Compound; Case; Theory; Remark; Result
the aqueous cleavage of the In-O bond of In(OH)2(H2O)-OSn(OH)3 (a cluster model of an oxide of In, Ga, Zn or Sn, such as IGZO or ITO) by H2O2 (keeping its O-O bond); 3 further explicit waters, etchant at 1 mol/L, a path on which the metal first binds the new group; ωB97M-V/SMD//B3LYP-D4; "this method missed its lab check; the change with temperature is unreliable; the metal has fewer neighbors than in many solids, so may react far more easily than its film; the metal may hold too few waters; ωB97M-V's barriers on metals are below measured ones; forms with a further bridge, which can be much lower, were left out"; "Gibbs energy barrier at 80 °C (largest rise from the reactants or any minimum reached first) 52.5 kJ/mol; log10 of the Eyring rate per bond in s⁻¹ (80 °C, 1 mol/L of etchant) 5.1"
oxidation reaction of Si(GeH₃)₂(OH)-GeH₃ (cluster representation of SiGe) at its Si–Ge bond with the aqueous H₂O₂/F⁻ system; 3 further explicit waters, etchant at 1 mol/L, its parts already together, multistep oxidation; ωB97M-V/SMD//B3LYP-D4; "this method missed its lab check; the change with temperature is unreliable; ωB97M-V's barriers for Ge and SiGe are far above those from measured etch rates"; "Gibbs energy barrier at 80 °C (largest rise from the reactants or any minimum reached first) 89.4 kJ/mol; log10 of the Eyring rate per bond in s⁻¹ (80 °C, 1 mol/L of preassociated etchant) -0.4"
H₃PO₄-mediated Al–N bond scission in the AlN model cluster AlCl₂(H₂O)-NHAl(OH)₂(H₂O) in water; 3 further explicit waters, etchant at 1 mol/L, a path on which the metal first binds the new group; ωB97M-V/SMD//B3LYP-D4; "this method missed its lab check; the change with temperature is unreliable; the metal has fewer neighbors than in many solids, so may react far more easily than its film; the metal may hold too few waters; ωB97M-V's barriers on metals are below measured ones; forms with a further bridge, which can be much lower, were left out"; "Gibbs energy barrier at 80 °C (largest rise from the reactants or any minimum reached first) 58.3 kJ/mol; log10 of the Eyring rate per bond in s⁻¹ (80 °C, 1 mol/L of etchant) 4.2; Gibbs energy barrier at 160 °C (largest rise from the reactants or any minimum reached first) 57.4 kJ/mol; log10 of the Eyring rate per bond in s⁻¹ (160 °C, 1 mol/L of etchant) 6.0"
cleavage of the Ti-O bond in Ti(OH)₃-OSi(OH)₃ (a model cluster for Ti silicate) by aqueous H₃PO₄; 3 further explicit waters, etchant at 1 mol/L, a path on which the metal first binds the new group; ωB97M-V/SMD//B3LYP-D4; "this method missed its lab check; the change with temperature is unreliable; the metal has fewer neighbors than in many solids, so may react far more easily than its film; the metal may hold too few waters; ωB97M-V's barriers on metals are below measured ones; forms with a further bridge, which can be much lower, were left out"; "Gibbs energy barrier at 80 °C (largest rise from the reactants or any minimum reached first) 45.5 kJ/mol; log10 of the Eyring rate per bond in s⁻¹ (80 °C, 1 mol/L of etchant) 6.1; Gibbs energy barrier at 160 °C (largest rise from the reactants or any minimum reached first) 46.6 kJ/mol"
HF-mediated Cd–Se bond scission in the CdSe model cluster Cd(OH)(H₂O)₂-SeH in water; 3 further explicit waters, etchant at 1 mol/L, a path on which the metal first binds the new group; ωB97M-V/SMD//B3LYP-D4; "this method missed its lab check; the change with temperature is unreliable; the metal has fewer neighbors than in many solids, so may react far more easily than its film; the metal may hold too few waters; ωB97M-V's barriers on metals are below measured ones"; "Gibbs energy barrier at 80 °C (largest rise from the reactants or any minimum reached first) 60.7 kJ/mol; log10 of the Eyring rate per bond in s⁻¹ (80 °C, 1 mol/L of etchant) 3.9"
oxidative attack of peracetic acid on the Ge–Si bond of Ge(GeH₃)(SiH₃)(OH)–SiH₃ (a cluster mimicking SiGe) in aqueous medium; 3 further explicit waters, etchant at 1 mol/L, multistep oxidation; ωB97M-V/SMD//B3LYP-D4; "this method missed its lab check; the change with temperature is unreliable; the vibrations don't confirm a saddle; ωB97M-V's barriers for Ge and SiGe are far above those from measured etch rates"; "Gibbs energy barrier at 80 °C (largest rise from the reactants or any minimum reached first) 85.6 kJ/mol; log10 of the Eyring rate per bond in s⁻¹ (80 °C, 1 mol/L of etchant) 0.2"
oxidative attack of peracetic acid on the Ge–Si bond of Ge(SiH₃)(OH)F–SiH₃ (a cluster mimicking SiGe) in aqueous medium; 3 further explicit waters, etchant at 1 mol/L, multistep oxidation; ωB97M-V/SMD//B3LYP-D4; "this method missed its lab check; the change with temperature is unreliable; ωB97M-V's barriers for Ge and SiGe are far above those from measured etch rates"; "Gibbs energy barrier at 80 °C (largest rise from the reactants or any minimum reached first) 79.6 kJ/mol; log10 of the Eyring rate per bond in s⁻¹ (80 °C, 1 mol/L of etchant) 1.1"
H₃PO₄-assisted Si-Ge hydrolysis step in aqueous etching of SiGe (modeled by the Si(GeH₃)₂(OH)-GeH₃ cluster); 3 further explicit waters, etchant at 1 mol/L, direct path with no adduct; ωB97M-V/SMD//B3LYP-D4; "this method missed its lab check; the change with temperature is unreliable; ωB97M-V's barriers for Ge and SiGe are far above those from measured etch rates"; "Gibbs energy barrier at 80 °C (largest rise from the reactants or any minimum reached first) 108.9 kJ/mol; log10 of the Eyring rate per bond in s⁻¹ (80 °C, 1 mol/L of etchant) -3.2; Gibbs energy barrier at 160 °C (largest rise from the reactants or any minimum reached first) 127.1 kJ/mol; log10 of the Eyring rate per bond in s⁻¹ (160 °C, 1 mol/L of etchant) -2.4"
the aqueous cleavage of the Ge-Si bond of Ge(OH)2-Si on an edge of a ten-atom cage cut from silicon and capped with H, as on a (100) face, with Si elsewhere (a cluster model of SiGe) by HF; 3 further explicit waters, etchant at 1 mol/L, associative path; ωB97M-V/SMD//B3LYP-D4; "this method missed its lab check; the change with temperature is unreliable; ωB97M-V's barriers for Ge and SiGe are far above those from measured etch rates"; "Gibbs energy barrier at 80 °C (largest rise from the reactants or any minimum reached first) 138.8 kJ/mol; log10 of the Eyring rate per bond in s⁻¹ (80 °C, 1 mol/L of etchant) -7.7"
the aqueous cleavage of the Si-Sb bond of SiH2(OH)-SbH2 (a cluster model of antimony-doped silicon) by water (helped by H3PO4); 3 further explicit waters, etchant at 1 mol/L, direct path with no adduct; ωB97M-V/SMD//B3LYP-D4; "this method missed its lab check; the change with temperature is unreliable"; "Gibbs energy barrier at 80 °C (largest rise from the reactants or any minimum reached first) 87.1 kJ/mol; log10 of the Eyring rate per bond in s⁻¹ (80 °C, 1 mol/L of etchant) 0.0; Gibbs energy barrier at 160 °C (largest rise from the reactants or any minimum reached first) 103.5 kJ/mol; log10 of the Eyring rate per bond in s⁻¹ (160 °C, 1 mol/L of etchant) 0.5"
aqueous-phase Si-N cleavage by HF + H₃PO₄ in Si(OH)₃-NHSi(OH)₃ (SiN cluster model); 3 further explicit waters, etchant at 1 mol/L, its parts already together, associative path; ωB97M-V/SMD//B3LYP-D4; "this method missed its lab check; the change with temperature is unreliable; rough, as its top isn't a saddle; ωB97M-V's Si-N barriers are far below those from measured etch rates"; "Gibbs energy barrier at 80 °C (largest rise from the reactants or any minimum reached first) 40.6 kJ/mol; log10 of the Eyring rate per bond in s⁻¹ (80 °C, 1 mol/L of preassociated etchant) 6.9; Gibbs energy barrier at 160 °C (largest rise from the reactants or any minimum reached first) 59.7 kJ/mol; log10 of the Eyring rate per bond in s⁻¹ (160 °C, 1 mol/L of preassociated etchant) 5.8"
Si–Si bond-breaking reaction of NH₄⁺/F⁻ with SiH(SiH₃)(OH)-SiH₃, a cluster model for silicon, in water; 3 further explicit waters, etchant at 1 mol/L, its parts already together, associative path; ωB97M-V/SMD//B3LYP-D4; "this method missed its lab check; the change with temperature is unreliable"; "Gibbs energy barrier at 80 °C (largest rise from the reactants or any minimum reached first) 69.7 kJ/mol; log10 of the Eyring rate per bond in s⁻¹ (80 °C, 1 mol/L of preassociated etchant) 2.6"
the aqueous cleavage of the Si-O bond of Si-OH at a corner of the cube Si8O12, whose other corners bear H (a cluster model of SiO2) by HF2⁻; 3 further explicit waters, etchant at 1 mol/L, associative path; ωB97M-V/SMD//B3LYP-D4; "this method missed its lab check; the change with temperature is unreliable"; "Gibbs energy barrier at 80 °C (largest rise from the reactants or any minimum reached first) 69.6 kJ/mol; log10 of the Eyring rate per bond in s⁻¹ (80 °C, 1 mol/L of etchant) 2.6"
the aqueous cleavage of the Si-Si bond of Si(OH)3-SiH(SiH3)2 (a cluster model of silicon) by OH⁻; 3 further explicit waters, etchant at 1 mol/L, associative path; ωB97M-V/SMD//B3LYP-D4; "this method missed its lab check; the change with temperature is unreliable"; "Gibbs energy barrier at 80 °C (largest rise from the reactants or any minimum reached first) 51.6 kJ/mol; log10 of the Eyring rate per bond in s⁻¹ (80 °C, 1 mol/L of etchant) 5.2"
reaction in which the F⁻ anion, accompanied by the NH₄⁺ cation, splits the Si–O bond of Si(CH₃)₂(OH)–OSi(OH)₃ (a cluster model of a low-dielectric-constant organosilicate) in water; 3 further explicit waters, etchant at 1 mol/L, its parts already together, associative path; ωB97M-V/SMD//B3LYP-D4; "this method missed its lab check; the change with temperature is unreliable"; "Gibbs energy barrier at 80 °C (largest rise from the reactants or any minimum reached first) 81.6 kJ/mol; log10 of the Eyring rate per bond in s⁻¹ (80 °C, 1 mol/L of preassociated etchant) 0.8"
aqueous reaction in which Br₂ oxidizes the germanium cluster model GeH(GeH₃)₂-H at its Ge–H bond; 3 further explicit waters, etchant at 1 mol/L, one-step oxidation; ωB97M-V/SMD//B3LYP-D4; "this method missed its lab check; the change with temperature is unreliable; rough, as its top isn't a saddle; ωB97M-V's barriers for Ge and SiGe are far above those from measured etch rates"; "Gibbs energy barrier at 80 °C (largest rise from the reactants or any minimum reached first) 40.2 kJ/mol; log10 of the Eyring rate per bond in s⁻¹ (80 °C, 1 mol/L of etchant) 6.9"
H₃PO₄-mediated Si–O bond scission in the SiO₂ model cluster SiF₃-OSi(OH)₃ in water; 6 further explicit waters, etchant at 1 mol/L, associative path; ωB97M-V/SMD//B3LYP-D4; "this method missed its lab check; the change with temperature is unreliable; a lower path may exist"; "Gibbs energy barrier at 80 °C (largest rise from the reactants or any minimum reached first) 51.3 kJ/mol; log10 of the Eyring rate per bond in s⁻¹ (80 °C, 1 mol/L of etchant) 5.3; Gibbs energy barrier at 160 °C (largest rise from the reactants or any minimum reached first) 70.3 kJ/mol; log10 of the Eyring rate per bond in s⁻¹ (160 °C, 1 mol/L of etchant) 4.5"